First-principles data

Within EV93, ZrTaN3 (100) (Pnma) (8.6 Å slab) is found to have an E_vac − E_VBM of 4.86 eV.

CaMg2S3 (010) (Immm) (10.8 Å slab) was studied in SCAN+rVV10, where its E_vac − E_VBM equals 5.49 eV.

The (100) surface of Na2TlNbO4 (I-42m) (5.9 Å film) was studied in HSE06, where its E_vac − E_VBM equals 6.88 eV.

Within r2SCAN, KHS (100) (Cmcm) (4.6 Å slab) is found to have an E_vac − E_VBM of 4.95 eV.

Within HSE06, HgInPSe (11-20) (R3m) (10.5 Å slab) is found to have an E_vac − E_VBM of 5.76 eV.

Zn2SiF8 (100) (C2/m) (8.7 Å slab) was studied in mBEEF, where its E_vac − E_VBM equals 8.94 eV.

Within LDA, a 2D slab of AuI (C2/m) (number of layers: 2) is found to have an E_vac − E_VBM of 4.80 eV.

Within HSE06, the (11-20) surface of Cd4ZnSTe4 (R3m) (6.6 Å film) is found to have an E_vac − E_VBM of 5.85 eV.

Within r2SCAN, the (001) surface plane of celestite (SrSO4) (3.4 Å slab) is found to have an E_vac − E_VBM of 7.03 eV.

The point defect V_Sr[0] in a sheet of Sr2CaI6 (45 atoms per supercell) was studied in HISS, where its E_vac − E_VBM equals 7.12 eV.

Within BLYP, K3OBr (100) (P4/mbm) (18.2 Å slab) is found to have an E_vac − E_VBM of 1.52 eV.

InAl2P2Sb (100) (I-4m2) (6.2 Å slab) was studied in mBEEF, where its E_vac − E_VBM equals 5.29 eV.

Li2Ba2SbBi (11-20) (P-6m2) (4.9 Å slab) was studied in r²SCAN+D4, where its E_vac − E_VBM equals 2.84 eV.

Within LDA, a 2D slab of Sn2Se3S is found to have an E_vac − E_VBM of 6.23 eV.

Within TASK, YScN2 (10-10) (R-3m) (6.7 Å slab) is found to have an E_vac − E_VBM of 1.94 eV.

RbScGeBr6 (11-20) (P312) (3.5 Å slab) was studied in PBEsol, where its E_vac − E_VBM equals 6.25 eV.

A sheet of AsSe2 (C2/m) (3 layers) was studied in vdW-DF2, where its E_vac − E_VBM equals 5.27 eV.

CdPo (110) (F-43m) (7.1 Å slab) was studied in LDA, where its E_vac − E_VBM equals 5.13 eV.

NaBaHgBi (110) (F-43m) (14.1 Å slab) was studied in r2SCAN, where its E_vac − E_VBM equals 3.43 eV.

Within mTASK, KCN (010) (Cc) (10.9 Å slab) is found to have an E_vac − E_VBM of 6.29 eV.

Within rVV10+U, a 2D slab of PuI3 (Cmcm) (thickness 1 layer) is found to have an E_vac − E_VBM of 6.05 eV.

Within r²SCAN+rVV10, a 2D slab of TlNbOBr4 (C2) (number of layers: 2) is found to have an E_vac − E_VBM of 6.86 eV.

Within PBEsol, MgZnO2 (100) (P-4m2) (11.3 Å slab) is found to have an E_vac − E_VBM of 5.61 eV.

Within PBEsol+D3, Ca2SnSe4 (010) (Pbam) (17.5 Å slab) is found to have an E_vac − E_VBM of 5.15 eV.